Relaxed structures from a DFT study of amorphous Ru48Ta12C40; melt-quenched

They can include metastable forms, forms that only their symmetry keeps from distorting, and reference structures, such as a clean host or a free molecule. Many lattices were held, and may come from another functional. Learned potentials proposed many of the starting structures, and made any amorphous part.

A cell of the glass (56 C, 67 Ru and 17 Ta atoms), relaxed in PBEsol with its volume free:
140
Lattice="11.678 0 0 0 11.678 0 0 0 11.678" pbc="T T T"
C 5.165 2.566 0.106
C 0.599 4.364 0.138
Ru 4.051 10.455 0.228
Ru 2.205 3.284 0.326
C 0.73 10.03 0.285
C 11.346 1.404 0.67
Ta 11.617 7.622 0.764
Ru 6.663 1.275 0.915
Ru 5.684 8.557 0.862
Ru 1.328 0.218 1.003
Ru 7.852 3.611 1.009
Ta 3.356 7.106 0.97
Ru 3.91 1.319 1.076
Ru 10.677 10.447 1.242
Ru 7.951 10.554 1.175
Ta 9.38 1.246 1.431
Ru 9.607 5.617 1.438
C 5.121 11.506 1.509
C 3.734 9.107 1.575
Ru 5.773 5.988 1.701
C 9.906 8.695 1.811
Ru 0.479 5.305 1.866
C 3.17 2.897 2.096
Ru 5.368 3.327 2.121
Ta 7.912 7.762 2.053
Ta 1.667 9.44 2.228
C 6.282 11.098 2.174
Ru 0.049 2.553 2.331
Ru 3.155 4.869 2.332
C 10.414 4.032 2.47
C 7.087 2.508 2.728
C 5.688 7.761 2.752
C 2.191 11.501 2.774
Ru 3.953 10.477 3.02
C 10.699 11.31 3.065
Ru 1.821 7.048 3.165
Ru 10.785 7.554 3.238
C 4.964 4.926 3.313
Ru 7.41 0.589 3.359
Ru 8.968 2.923 3.424
C 8.996 6.478 3.386
Ru 6.572 9.469 3.379
Ru 9.35 9.807 3.493
Ru 2.914 1.542 3.571
Ta 7.371 5.109 3.569
Ru 4.335 6.725 3.845
Ru 0.641 0.301 4.083
C 1.147 2.374 4.089
Ru 10.295 5.135 4.121
C 2.82 8.838 4.11
Ru 1.168 4.456 4.246
Ru 9.66 0.622 4.471
C 4.48 1.849 4.722
Ru 4.022 3.764 4.739
Ru 6.491 2.617 4.821
C 10.521 8.617 4.847
Ru 8.452 7.684 5.024
Ru 0.942 8.823 5.04
Ru 5.322 0.178 5.139
Ru 4.662 9.038 5.07
C 6.81 8.798 5.343
C 7.335 0.826 5.431
Ta 10.986 2.748 5.383
Ru 2.774 10.824 5.446
C 6.717 4.55 5.559
Ru 7.861 10.579 5.629
C 2.367 4.52 5.756
Ru 2.275 6.56 5.835
C 0.886 10.808 5.767
C 4.167 7.036 5.892
Ru 1.893 2.483 5.971
C 10.635 4.861 6.037
Ta 10.53 10.413 5.989
Ru 8.569 5.139 6.098
C 5.492 4.212 6.202
Ta 6.189 6.613 6.292
C 10.092 0.927 6.476
Ru 10.948 6.976 6.456
Ru 8.453 2.145 6.566
C 1.177 7.957 6.777
C 4.374 10.106 6.801
C 8.91 6.96 6.856
C 4.121 11.568 6.852
Ru 0.679 4.675 7.113
Ta 5.132 1.893 7.277
Ru 6.252 9.296 7.283
Ta 3.767 4.819 7.372
Ru 3.742 8.318 7.555
Ru 8.928 8.803 7.726
Ru 2.545 0.801 7.786
Ru 11.458 1.522 7.823
Ta 1.215 9.951 7.765
Ru 6.834 4.025 7.906
C 3.369 2.731 7.982
C 10.614 9.974 8.058
Ru 9.137 11.453 8.075
Ta 9.851 4.216 8.179
C 11.146 5.975 8.314
C 6.227 7.584 8.298
C 7.497 10.305 8.449
C 8.196 2.693 8.472
Ru 7.888 6.425 8.538
C 0.289 3.339 8.616
Ta 1.421 6.835 8.562
C 0.891 0.233 8.847
Ta 4.645 10.856 8.898
C 5.763 1.003 9.136
Ru 5.239 6.075 9.097
Ru 2.215 3.741 9.27
Ru 10.975 8.435 9.329
C 2.905 9.315 9.252
C 3.062 5.632 9.394
C 9.071 7.71 9.58
C 10.976 3.089 9.686
C 6.467 4.639 9.81
Ru 7.029 8.652 9.826
Ru 9.312 1.844 9.88
Ta 3.888 1.893 9.998
Ru 2.297 11.212 10.142
Ru 6.988 11.384 10.142
C 9.09 11.523 10.139
Ru 6.58 2.589 10.202
Ru 10.166 6.088 10.21
Ru 4.333 8.298 10.242
Ta 11.153 10.814 10.171
C 0.373 7.099 10.445
Ru 0.493 1.653 10.469
C 3.816 6.14 10.581
Ru 1.731 8.724 10.825
C 5.607 9.929 10.763
Ru 1.724 5.822 11.086
Ru 7.338 5.801 11.223
Ru 4.958 4.552 11.347
C 9.161 10.667 11.283
C 2.371 1.297 11.36
C 8.108 2.08 11.446
C 9.002 4.829 11.415
Ru 9.212 8.616 11.469
Ru 10.517 3.519 11.616
C 7.359 7.768 11.62

A cell of the glass (56 C, 67 Ru and 17 Ta atoms), relaxed in PBEsol with its volume free:
140
Lattice="11.681 0 0 0 11.681 0 0 0 11.681" pbc="T T T"
Ru 5.37 10.134 0.1
C 9.366 0.037 0.178
Ru 11.049 7.14 0.206
Ru 7.214 0.459 0.344
Ta 0.943 4.87 0.425
C 4.967 8.234 0.532
Ru 2.763 2.865 0.565
Ru 5.302 3.933 0.575
Ru 11.501 11.334 0.576
Ru 7.746 3.187 0.716
C 8.321 5.207 0.75
C 9.6 8.308 0.711
Ru 4.31 6.396 0.844
C 7.117 6.013 0.941
Ru 2.594 10.48 0.918
Ru 1.747 7.648 1.129
C 0.717 9.574 1.114
Ta 8.442 9.991 1.095
Ru 0.07 2.327 1.199
C 2.692 0.91 1.35
C 1.289 0.698 1.564
C 5.778 1.128 1.652
Ru 6.552 8.12 1.709
C 11.05 5.755 1.771
C 6.193 2.491 1.877
Ru 9.331 1.274 1.963
Ru 9.639 4.236 1.987
C 2.223 4.122 2.093
Ta 9.079 6.858 2.191
Ru 10.82 9.141 2.238
Ta 3.939 8.713 2.451
Ru 6.38 10.861 2.607
C 8.089 0.048 2.816
Ru 4.138 0.562 2.794
Ru 6.324 5.732 2.849
C 10.836 2.279 2.984
Ru 2.642 5.853 2.973
Ru 2.185 2.381 3.097
Ta 4.492 3.772 3.134
C 2.049 7.761 3.094
Ru 0.108 0.469 3.159
Ru 0.32 4.213 3.152
Ru 0.162 6.898 3.254
C 3.122 10.582 3.254
Ru 7.238 3.289 3.48
C 5.62 7.506 3.476
C 8.16 5.073 3.579
C 9.13 8.459 3.849
Ta 1.353 9.563 3.885
C 11.123 10.434 3.882
Ru 9.184 10.454 3.907
C 10.164 7.509 4.009
Ru 7.228 8.44 4.314
C 3.594 1.828 4.384
Ru 9.699 3.003 4.425
Ru 9.911 5.506 4.488
C 4.785 8.159 4.498
Ru 2.334 0.153 4.697
Ru 7.69 0.734 4.681
Ru 4.595 10.261 4.734
Ru 4.49 6.021 4.817
Ru 5.452 2.02 5.02
Ru 0.48 2.201 5.015
C 2.444 6.157 5.004
Ru 2.352 4.222 5.066
C 5.883 0 5.219
C 7.952 2.599 5.341
Ru 7.197 5.772 5.4
Ru 2.866 8.103 5.45
C 9.124 11.351 5.794
Ru 11.547 11.368 5.768
C 0.881 8.682 5.968
Ru 0.745 6.637 6.08
Ta 9.426 7.751 6.054
C 7.24 7.565 6.187
Ta 7.239 10.173 6.163
Ru 3.054 2.028 6.384
Ru 11.056 3.954 6.473
C 10.391 5.853 6.5
Ru 5.378 8.228 6.514
Ta 9.776 1.593 6.57
C 1.324 3.342 6.555
C 1.621 0.237 6.728
Ta 4.913 4.41 6.69
C 4.99 2.262 7.041
C 0.089 9.362 6.994
Ru 3.179 10.719 6.989
Ru 7.033 2.68 7.126
C 7 4.735 7.196
Ru 9.754 9.967 7.164
Ru 5.501 0.317 7.286
Ru 0.661 1.768 7.639
Ru 8.598 5.757 7.754
Ru 2.387 4.5 7.892
Ta 2.073 8.539 7.89
C 1.551 6.306 7.963
Ru 7.614 8.272 8.118
Ru 11.263 5.72 8.34
C 5.699 7.676 8.442
Ru 0.753 10.823 8.36
C 3.888 0.162 8.496
C 8.526 1.422 8.453
Ru 9.243 3.408 8.541
C 7.165 1.133 8.649
C 4.309 4.772 8.673
Ru 4.012 6.781 8.669
C 10.68 1.944 8.766
Ru 11.147 8.48 8.837
Ru 5.077 9.531 8.809
Ru 3.993 2.143 8.898
C 9.73 0.839 9.016
C 9.087 9.468 9.006
C 6.532 11.572 9.037
C 1.958 2.852 9.213
Ta 6.455 4.861 9.401
C 8.018 6.485 9.524
Ru 11.636 3.482 9.715
Ru 2.973 10.708 9.795
Ru 1.376 6.801 9.927
C 10.892 6.826 9.959
Ru 6.38 2.3 10.15
Ru 7.427 10.097 10.142
Ru 10.059 10.849 10.069
C 8 3.497 10.291
C 0.405 11.306 10.269
Ru 1.585 1.223 10.364
C 6.052 11.616 10.434
C 1.881 3.533 10.513
Ru 3.506 4.813 10.502
Ru 9.025 8.007 10.459
Ta 6.277 7.621 10.551
Ta 9.503 5.096 10.659
C 4.356 2.86 10.812
Ta 3.37 8.418 10.761
Ru 0.88 9.327 10.816
Ta 9.605 1.992 10.966
C 2.552 6.361 11.504
Ta 4.368 0.803 11.554
C 10.852 3.637 11.6
C 6.08 5.699 11.604

A cell of the glass (56 C, 67 Ru and 17 Ta atoms), relaxed in PBEsol with its volume free:
140
Lattice="11.7018 0 0 0 11.7018 0 0 0 11.7018" pbc="T T T"
Ru 1.018 0.104 0.019
Ru 3.76 0.632 0.068
Ru 5.706 2.567 0.149
Ru 7.291 9.359 0.141
Ta 10.519 5.879 0.174
Ru 5.744 7.173 0.215
Ru 4.726 9.589 0.209
C 0.076 7.696 0.359
Ru 1.555 9.058 0.407
Ru 10.89 3.164 0.475
Ru 7.208 4.88 0.571
C 9.776 1.244 0.668
C 6.636 0.99 1.017
C 9.086 4.08 1.018
C 3.819 6.607 0.961
Ta 1.64 6.287 1.103
C 2.478 11.128 1.184
Ru 8.275 11.638 1.305
C 1.28 3.84 1.425
C 0.163 4.739 1.509
C 3.277 10.015 1.457
C 5.004 3.744 1.592
C 6.932 6.554 1.946
Ru 8.728 7.713 1.915
C 7.835 9.654 1.959
Ta 11.094 0.287 2.24
Ru 3.047 3.454 2.286
Ru 3.396 8.126 2.295
Ru 11.343 8.204 2.27
Ru 4.959 1.412 2.387
Ru 9.297 2.394 2.404
Ru 6.208 8.564 2.45
Ru 2.027 0.784 2.564
Ta 4.871 5.626 2.626
Ru 6.661 3.345 2.669
Ru 8.856 5.156 2.724
C 1.401 7.239 2.942
Ru 0.177 2.952 2.956
C 11.158 9.985 3.119
C 8.874 0.57 3.249
Ru 4.079 10.643 3.23
Ru 11.524 5.685 3.417
C 6.88 6.513 3.394
C 3.349 1.881 3.503
C 9.992 7.017 3.464
Ta 9.026 10.147 3.61
C 10.225 3.975 3.671
C 3.258 4.801 3.8
C 4.755 8.794 3.79
Ru 1.398 10.022 3.753
C 0.436 1.239 3.929
Ru 7.11 1.071 4.087
C 1.522 7.947 4.126
C 5.317 0.16 4.276
Ru 4.521 3.21 4.455
Ru 8.282 7.541 4.507
Ru 6.708 5.096 4.75
Ru 10.181 0.802 4.773
C 6.541 2.971 4.757
Ru 8.555 3.291 4.786
Ru 10.983 8.771 4.833
Ru 1.825 4.073 4.952
Ru 5.69 7.465 5.017
Ru 3.223 8.52 5.059
Ru 5.902 10.086 5.064
Ta 2.916 0.38 5.186
C 7.699 9.288 5.212
C 0.79 1.192 5.339
Ru 10.976 4.024 5.561
C 10.126 10.515 5.603
Ta 3.781 5.775 5.686
Ru 1.167 6.749 5.707
C 2.218 10.121 5.731
C 1.599 2.244 5.889
Ta 10.048 6.423 6.019
Ru 0.318 10.991 5.966
C 9.728 2.486 6.144
Ru 8.328 10.93 6.178
Ru 5.559 0.662 6.278
C 5.795 5.73 6.437
Ru 6.177 3.384 6.744
Ru 7.994 1.647 6.848
Ta 3.531 2.705 6.837
C 1.726 5.048 6.778
C 11.617 7.832 6.776
Ru 7.105 8.735 7.075
C 3.637 0.659 7.204
Ru 11.062 1.455 7.204
Ru 3.845 10.397 7.159
C 5.923 10.462 7.211
Ru 7.585 6.004 7.252
C 8.796 7.599 7.355
Ru 4.754 7.757 7.424
Ru 9.166 3.966 7.517
C 2.966 4.792 7.503
Ru 1.466 9.068 7.466
Ta 10.171 9.197 7.517
Ru 0.928 3.204 7.627
Ru 11.666 5.661 7.79
C 0.61 10.776 7.905
Ru 2.447 6.696 8.272
C 3.245 8.62 8.376
C 5.032 3.052 8.481
Ta 5.051 5.293 8.501
Ru 7.154 11.491 8.461
C 0.06 0.096 8.631
Ru 9.207 1.223 9.042
Ta 4.51 1.006 9.1
Ru 6.768 2.232 9.162
Ru 5.437 9.69 9.164
Ru 3.095 3.554 9.301
C 8.864 3.145 9.384
Ta 9.261 6.971 9.363
Ru 6.445 7.303 9.392
C 10.209 8.927 9.579
C 0.948 3.385 9.731
Ru 10.623 4.167 9.696
Ru 7.689 4.801 9.653
C 3.238 5.631 9.803
C 11.226 6.089 9.753
Ru 2.779 9.997 9.761
Ru 0.004 1.657 9.859
Ta 0.469 8.081 9.868
C 8.367 11.395 10.122
Ru 10.734 10.857 10.181
Ru 1.349 5.307 10.322
C 4.472 10.97 10.482
C 6.033 5.451 10.6
C 0.974 10.218 10.569
Ta 3.48 7.594 10.657
C 3.831 2.455 10.882
Ru 6.395 0.043 10.974
C 7.649 7.623 10.952
C 8.846 10.594 11.223
Ta 8.231 2.44 11.425
Ru 1.877 2.792 11.52
Ta 4.159 4.789 11.536
C 10.893 0.87 11.59
C 8.781 7.056 11.577
Ru 10.033 8.72 11.583
